Simulation summary

With HSE06, we obtain for the (010) surface of TiGeO4 (Cmmm) (9.6 Å film) a CBM depth below vacuum of 6.2 eV.
Calculations on GeSb₂S₂Te₂ (R3m, rhombohedral) with PBE (remark: doubtful: the gap is so narrow that the bands may be crossed or inverted) yield a theoretical band gap of 0.1 eV.
Calculations on the (110) surface of half-Heusler HfPtGe (F-43m) (8.6 Å film) with PET-MAD-S 1.6 (machine-learned potential) yield a surface energy σ of 2.1 J m⁻².
With r2SCAN, we obtain for a neutral missing Pt atom (V_{Pt}) in PtPd₂ (P3̄m1, trigonal) (24 atoms per supercell) (remark: doubtful) a density of states within about 0.4 eV of the Fermi energy of 1.433 states/eV per atom.
Calculations on a (010)-oriented surface of ScCu₂InO₄ (C2/m, monoclinic) (t_film = 6.5 Å) with PBEsol yield a mean nearest-neighbour distance of 1.876 Å, a geometric slab thickness excluding atomic radii of 4.905 Å and a shortest nearest-neighbor distance of 1.812 Å.
With LDA (VWN), we obtain for a (111)-oriented surface of L12 PdPt₃ (t_film = 6.9 Å) a density of states within about 0.2 eV of the Fermi energy of 2.225 states/eV per atom.
With r2SCAN, we obtain for a neutral missing Si atom (V_{Si}) (site 1 of 2) in Si₂SnGeO₈ (Cmm2, orthorhombic) (24 atoms per supercell) a net spin magnetic moment per cell of 3.998 μ_B and a highest spin magnetic moment among all atomic sites of 0.581 μ_B.
With PBEsol, we obtain for As substituting for Si (site 1 of 2) in Pt6TiSi2 (P3) (1 in 6) a lattice constant a of 6.753 Å, a unit-cell edge length c of 3.389 Å, a ⟨d⟩ from the doped site to its 9 NNs of 2.684 Å and a lattice volume change on a per-atom basis of 1.001 %.
Calculations on Li₃AgC₂O₆ (P1, triclinic) with PBE (remark: doubtful) yield a harmonic average of the effective mass of holes over crystal directions of 2.537 m_0.
Calculations on a (100)-oriented surface of Cd₃SSeTe (Imm2, orthorhombic) (t_film = 4.4 Å) with HSE06@PBE yield a theoretical minimum vertical band gap of 2.327 eV.
Calculations on a sheet of ScSnSbTe4 (R3m) (1 layer) with HSEsol yield a theoretical minimum vertical band gap of 0.830 eV.
With PW91, we obtain for a (112̄0)-oriented surface of InAlSe₃ (R3c, rhombohedral) (t_film = 13.3 Å) an E_vac − E_VBM of 5.9 eV.
Calculations on the (100) surface of anatase HfO2 (I41/amd) (7.9 Å film) with PBE (remark: doubtful: it includes the strain energy of another functional's geometry) yield a surface energy σ of 1.0 J m⁻².
With PBE, we obtain for Pd₄S (P4̄2₁c, tetragonal) a density of states within about 0.2 eV of the Fermi energy of 0.516 states/eV per atom.
With PBEsol, we obtain for a (010)-oriented surface of ordered Sc₀.₇₅Al₀.₂₅N (C2/m, monoclinic) (t_film = 7.8 Å) a theoretical band gap of 0.6 eV.
With MACE-MPA-0+D3(BJ) (machine-learned potential), we obtain for CsTlClI (P4mm, tetragonal) a heat of formation of -1.5 eV per atom.